r2SCAN-D4/SMD//B3LYP-D4 gives the aqueous cleavage of the Si-N bond of SiF3-NHSiH3 (a cluster model of silicon nitride) by HF2⁻ (4 further explicit waters, etchant at 1 mol/L, associative path) (remark: this method missed its lab check) a complexation free energy at 25 °C (reactant complex minus separated reactants) of 25.0 kJ mol⁻¹, a relative free energy ΔG of the adduct IM1 at 25 °C (separated reactants taken as zero) of -23.6 kJ mol⁻¹, a G(INT2, adduct) − G(separated reactants) at 25 °C of -10.8 kJ mol⁻¹, a Gibbs free energy of the third intermediate (adduct) relative to the separated reactants at 25 °C of -59.4 kJ mol⁻¹, a relative Gibbs free energy of transition state 4 at 25 °C (Si–N bond cleavage and H transfer, separated reactants = 0) of -31.6 kJ mol⁻¹ and a ΔGPC relative to isolated reactants (T = 25 °C) of -76.0 kJ mol⁻¹.
ωB97M-V/SMD//B3LYP-D4 predicts that the aqueous cleavage of the Ge-Ge bond of GeH-Ge at a corner of a ten-atom cage cut from germanium and capped with H, as on a (111) face (a cluster model of germanium) by HF2⁻ (3 further explicit waters, etchant at 1 mol/L, direct path with no adduct) (remark: this method missed its lab check) has a complexation free energy at 25 °C (reactant complex minus separated reactants) of 23.6 kJ mol⁻¹, a relative Gibbs energy ΔG of the intermediate (bond cleaved, incoming group bound to the central atom, 25 °C, separated reactants as zero) of 140.9 kJ mol⁻¹, a TS2 free energy referenced to the free reactants (H-transfer step, T = 25 °C) of 142.8 kJ mol⁻¹ and a ΔGPC relative to isolated reactants (T = 25 °C) of 50.7 kJ mol⁻¹.
LC-ωPBE-D3(BJ)/SMD//B3LYP-D4 gives the aqueous cleavage of the Si-C bond of SiF3-CH2NH2 (a cluster model of a low-k film, as made or after a plasma) by OH⁻ (3 further explicit waters, etchant at 1 mol/L, associative path) (remark: this method missed its lab check) a complexation free energy at 25 °C (reactant complex minus separated reactants) of 33.5 kJ mol⁻¹, a G(TS1) − G(separated reactants) for Si–O bond formation with H transfer at 25 °C of 47.5 kJ mol⁻¹, a relative free energy ΔG of the adduct IM1 at 25 °C (separated reactants taken as zero) of -62.5 kJ mol⁻¹, a Gibbs energy change from the separated reactants to transition state 2 (formation of the Si–O bond accompanied by hydrogen transfer) at 25 °C of -17.8 kJ mol⁻¹, a G(INT2, adduct) − G(separated reactants) at 25 °C of -53.3 kJ mol⁻¹ and a G_rel(TS3) referenced to separated reactants, Si-C bond cleavage plus H transfer, 25 °C of 55.5 kJ mol⁻¹.
PBE0-D3(BJ)/SMD//B3LYP-D4 predicts that aqueous-phase Si–O bond scission in the SiO₂ cluster model Si(OSiH₃)(OH)F-OSiH₃ by HF in the presence of H₃PO₄ (associative route in 1 M pre-associated etchant with 3 extra explicit solvent waters) (remark: this method missed its lab check) has a complexation free energy at 25 °C (reactant complex minus separated reactants) of 22.8 kJ mol⁻¹, a G(TS1) − G(separated reactants) for Si–F bond formation with H transfer at 25 °C of 41.8 kJ mol⁻¹, a TS2 free energy referenced to the free reactants (H-transfer step, T = 25 °C) of 33.3 kJ mol⁻¹, a G(INT2, adduct) − G(separated reactants) at 25 °C of 32.6 kJ mol⁻¹, a free energy of the third transition state (Si-O bond breaking) with respect to the isolated reactants at 25 °C of 40.6 kJ mol⁻¹ and a ΔGPC relative to isolated reactants (T = 25 °C) of 15.4 kJ mol⁻¹.
PBE0-D3(BJ)/SMD//B3LYP-D4 predicts that aqueous-phase Ge–Si bond scission by HF + H₃O⁺ in the SiGe model cluster GeH₂(SiH₃)-SiH₃ (microsolvated with 3 more H2O, 1 mol/L etchant, pre-formed etchant complex, dissociative pathway) (remark: this method missed its lab check) has a complexation free energy at 25 °C (reactant complex minus separated reactants) of 26.8 kJ mol⁻¹, a Gibbs energy of the first transition state relative to the separated reactants (Ge-Si breaks and 2 H transfers, 25 °C) of 186.0 kJ/mol, a free energy of the bond-cleaved intermediate (no replacement group bound) with respect to the isolated reactants at 25 °C of 151.7 kJ mol⁻¹ and a ΔGPC relative to isolated reactants (T = 25 °C) of 31.8 kJ mol⁻¹.
ωB97M-V/C-PCM//B3LYP-D4 gives OH⁻ attack on Si(SiH₃)₃–Br (molecular model of silicon after a halogen etch) in water with rupture of the Si–Br bond (direct reaction in 1 M etchant without forming an adduct, 6 extra explicit solvent waters) (remark: this method missed its lab check) a complexation free energy at 25 °C (reactant complex minus separated reactants) of 30.0 kJ mol⁻¹ and a ΔGPC relative to isolated reactants (T = 25 °C) of -93.6 kJ mol⁻¹.
r2SCAN-D4/SMD//B3LYP-D4 predicts that the aqueous cleavage of the Si-Si bond of SiH2(SiH3)-SiH3 (a cluster model of silicon) by HF (6 further explicit waters, etchant at 1 mol/L, associative path) (remark: this method missed its lab check) has a complexation free energy at 25 °C (reactant complex minus separated reactants) of 29.7 kJ mol⁻¹, a ΔG_TS1 vs. isolated reactants (Si–F bond making plus 2 H transfers, T = 25 °C) of 85.3 kJ mol⁻¹, a Gibbs free energy change for forming the intermediate adduct from the separated reactants at 25 °C of 75.0 kJ mol⁻¹, a relative Gibbs free energy of transition state 2 at 25 °C (Si–Si bond cleavage and H transfer, separated reactants taken as zero) of 105.5 kJ mol⁻¹ and a ΔGPC relative to isolated reactants (T = 25 °C) of -29.9 kJ mol⁻¹.
LC-ωPBE-D3(BJ)/SMD//B3LYP-D4 gives Si–C bond cleavage by aqueous NH₂O⁻ in the low-k organosilicate cluster model Si(OSiH₃)(OH)₂-CH₃ (microsolvated by 3 extra waters, 1 mol/L etchant, associative route) (remark: this method missed its lab check) a complexation free energy at 25 °C (reactant complex minus separated reactants) of -20.0 kJ mol⁻¹, a first transition-state free energy referenced to the reactants at infinite separation (silicon–oxygen bond formation, 25 °C) of 28.9 kJ mol⁻¹, a Gibbs free energy change for forming the intermediate adduct from the separated reactants at 25 °C of 16.4 kJ mol⁻¹, a relative free energy of TS2 at 25 °C (Si-C cleavage and H transfer, separated reactants taken as zero) of 137.3 kJ mol⁻¹ and a ΔGPC relative to isolated reactants (T = 25 °C) of -92.1 kJ mol⁻¹.